α-cristobalite SiO2(101) with 4.9 single silanols per nm², band of the bend of OH bonded to Si (mixed with the Si-O stretch of OH bonded to Si; motion of the slab's own bonds; the higher in wavenumber of 2 such; one mode per cell) at the reacting site before the step O-MoOCl3* + H → O-MoOCl2* + HCl (earlier: MoOCl4 binds at O-H and loses Cl as HCl), 1.6 nm² cell
functional: r2SCAN+rVV10
remark: such values missed their lab check in r2SCAN+rVV10
wave number (harmonic): 982 cm⁻¹